With Boltzmann equation in PET-MAD, on a structure that the potential relaxed and DFT didn't, with Ca's mass set to 173, we obtain for Ba2CaAl2O6 [R-3m, #166] (temperature: 600, mass of: Ca, mass: 173.0) a mean lattice thermal conductivity at 600 K by the Boltzmann equation in a learned potential, with one element's mass changed of 1.17 W/(m K), a lattice thermal conductivity in its best direction at 600 K by the Boltzmann equation in a learned potential, with one element's mass changed of 1.22 W/(m K), a lattice thermal conductivity in its worst direction at 600 K by the Boltzmann equation in a learned potential, with one element's mass changed of 1.08 W/(m K), a ratio of the best direction's lattice thermal conductivity to the worst's at 600 K by the Boltzmann equation in a learned potential, with one element's mass changed of 1.14, a mean lattice thermal conductivity with one isotope of each element at 600 K by the Boltzmann equation in a learned potential, with one element's mass changed of 1.18 W/(m K) and a mean width of the phonons, as a share of their frequency, at 600 K by the Boltzmann equation in a learned potential, with one element's mass changed of 6.40 %.